Al2AsSb (space group No. 160) was studied in DFT-PBE, where its elastic stiffness constant C13 equals 28.68 GPa, its elastic stiffness constant C33 equals 114.9 GPa and its elastic stiffness constant C44 equals 29.36 GPa.
alpha-FeSO4 (space group Cmcm) (spins ferromagnetic) was studied in LAK, where its net magnetization equals 0.67 μ_B/atom.